Simulation summary

B2GP-PLYP-D3(BJ)//ωB97X-D3(BJ) run on gas-phase dissociative attachment (e + Ni(CO)(PH3) → PH3 + Ni(CO)⁻) (remark: not checked against measurements) finished: thermochemical threshold energy at 0 K = 1.01 eV
CCSD(T)//ωB97X-D3(BJ) run on the gas-phase ion-pair formation e⁻ + GeCl2(NH2) → GeCl(NH2)⁺ + Cl⁻ + e⁻ (remark: not checked against measurements) finished: thermochemical threshold energy at 0 K = 7.89 eV
r2SCAN-D4//ωB97X-D3(BJ) run on gas-phase dissociative electron attachment e⁻ + AlMe(SH) → Al(SH)⁻ + CH3 (remark: not checked against measurements) finished: thermochemical threshold energy at 0 K = 1.34 eV
CCSD(T)//ωB97X-D3(BJ) run on the gas-phase dissociative electron attachment e⁻ + BaH → Ba + H⁻ (remark: not checked against measurements) finished: thermochemical threshold energy at 0 K = 1.24 eV
PBE0-D3(BJ)//ωB97X-D3(BJ) run on formation of the SnH(NH2)2⁺/H⁻ ion pair in electron collisions with free SnH2(NH2)2 molecules (remark: not checked against measurements) finished: thermochemical threshold energy at 0 K = 8.96 eV
PBE0-D3(BJ)//ωB97X-D3(BJ) run on gas-phase negative ion formation via e⁻ + GeH3(SiH3) → GeH2(SiH3) + H⁻ (remark: not checked against measurements) finished: thermochemical threshold energy at 0 K = 2.76 eV
PBE0-D3(BJ)//ωB97X-D3(BJ) run on gas-phase ion-pair formation e⁻ + HfCl4(thf) → HfCl3(thf)⁺ + Cl⁻ + e⁻, thf: tetrahydrofuran (remark: not checked against measurements) finished: thermochemical threshold energy at 0 K = 6.91 eV
PBE0-D3(BJ)//ωB97X-D3(BJ) run on gas-phase dissociative electron attachment e⁻ + Zn(acac)2 → Zn(acac) + acac⁻, acac: acetylacetonato (remark: not checked against measurements) finished: thermochemical threshold energy at 0 K = 1.50 eV
ωB97M-V//ωB97X-D3(BJ) run on gas-phase ion-pair formation e⁻ + HfMeF → HfF⁺ + CH3⁻ + e⁻ (remark: not checked against measurements; the spin-orbit correction may lower a closed shell slightly too much; spin-contaminated) finished: thermochemical threshold energy at 0 K = 10.01 eV
PBE0-D3(BJ)//ωB97X-D3(BJ) run on gas-phase dissociative ionization e⁻ + GaCl(NEt2) → Ga(NEt2)⁺ + Cl + 2 e⁻ (remark: not checked against measurements) finished: thermochemical threshold energy at 0 K = 9.65 eV
r2SCAN-D4//ωB97X-D3(BJ) run on loss of neutral NC4H8 on electron ionization of gas-phase Si(NC4H8) to leave Si⁺ and 2 free electrons, ligand: pyrrolidino (remark: not checked against measurements) finished: thermochemical threshold energy at 0 K = 12.02 eV
ωB97M-V//ωB97X-D3(BJ) run on formation of the BCl2⁺/O⁻ ion pair in electron collisions with free BOCl2 molecules (remark: not checked against measurements) finished: thermochemical threshold energy at 0 K = 11.65 eV
PBE0-D3(BJ)//ωB97X-D3(BJ) run on gas-phase electron-impact dissociative ionization e + ZnCl2 → ZnCl⁺ + Cl + 2e (remark: not checked against measurements) finished: thermochemical threshold energy at 0 K = 13.29 eV
ωB97M-V//ωB97X-D3(BJ) run on electron-induced loss of a singly charged hydrogen cation from gas-phase AlHFCl leaving neutral AlFCl and 2 free electrons (remark: not checked against measurements) finished: thermochemical threshold energy at 0 K = 17.11 eV
PBE0-D3(BJ)//ωB97X-D3(BJ) run on the gas-phase dissociative electron attachment e⁻ + ZrOCl2 → ZrOCl + Cl⁻ (remark: not checked against measurements) finished: thermochemical threshold energy at 0 K = 1.48 eV
r2SCAN-D4//ωB97X-D3(BJ) run on the gas-phase ion-pair formation e⁻ + SbHBr → SbBr⁺ + H⁻ + e⁻ (remark: not checked against measurements) finished: thermochemical threshold energy at 0 K = 10.10 eV